Computed values

Compound	Case	Method	Remark	Thermodynamically stable charge state for all Fermi levels in the gap of amorphous InGaZn4O7 [e]
near-interfacial V_O in an amorphous HfO2/InGaZn4O7 bilayer, both layers amorphous	distance to interface 2 = 5.5 Å, in a-HfO2, Hf coordination number 4	r²SCAN	one site in one model; shallow levels aren't counted; a nearby site is lower; a lower state of another sort isn't counted; a lower structure may be missing	2